Simulation summary

| formula | symmetry | method | remark | elastic stiffness constant C11 [GPa] | elastic stiffness constant C12 [GPa] | elastic stiffness constant C13 [GPa] | elastic stiffness constant C33 [GPa] | elastic stiffness constant C44 [GPa] |
|---|---|---|---|---|---|---|---|---|
| trigonal ScBAs₂ | P3m1, No. 156 | MACE-MPA-0 (machine-learned potential) | doubtful: it relaxed to a cell whose proportions differ from the given one's by over 8% | 77.07 | 37.36 | 30.78 | 150.1 | -30.51 |
| rhombohedral Ag₅AsBr₂ | R3̄m, No. 166 | MACE-MPA-0 (machine-learned potential) | - | 43.42 | 40.75 | 30.32 | 46.30 | 7.62 |
| tetragonal TiFeCoNi | P4mm, No. 99 | SevenNet-0 (machine-learned potential) | - | 131.6 | 155.9 | 146.8 | 285.2 | 52.88 |
| tetragonal magnesium titanate | P4mm, No. 99 | rev-vdW-DF2 | doubtful: the cell is unstable against strain in DFT | 171.1 | 37.30 | 46.14 | 70.66 | -165.0 |